Formula & Case & Functional & Remark & Result \\
\hline
a-HfO$_2$ (6.7 OH/nm²) & reaction Hf(NMe2)4 → HfC8H24N4(H)* (in which the surface's O-H bond parts, with what it took from the surface in brackets; Hf(NMe2)4 = tetrakis(dimethylamido)hafnium) at a full inhibitor layer of butyl(dimethylamino)dimethylsilane (bound by SiMe2(nBu)(NMe2) + H* → SiC6H15* + C2H7N; 2.5 per nm²), 10 Pa gas pressure, 1.19 nm² cell & transition-state theory on ωB97M-V//r2SCAN+rVV10 & not checked against measurements; a product has no bond to the surface, and might desorb; one patch of a glass that a learned potential made; the product can fall back, so it assumes a further step that takes 1 s; with estimated vibrations & log10(net TOF / s⁻¹) at 150 °C, without competing reactions -20.7; log10(net TOF / s⁻¹) at 250 °C, without competing reactions -20.7; log10(net TOF / s⁻¹) at 350 °C, without competing reactions -20.8 \\
TiN(100) (clean surface) & reaction RuCpEt(CO)2 → Ru(C5H5)Et(CO)* + CO* (RuCpEt(CO)2 = dicarbonyl(cyclopentadienyl)(ethyl)ruthenium) at a full inhibitor layer of acetylacetone (enol) (bound by Hacac → C5H7O2* + ½ H2; 3.4 per nm²), 1.78 nm² supercell & rev-vdW-DF2//r2SCAN+rVV10 & not checked against measurements; from a constrained structure, not a true saddle & transition-state energy referenced to the reactants at infinite separation 3.89 eV; shift of the transition-state energy by the inhibitor, inhibited less uninhibited surface, each at its best site 4.08 eV \\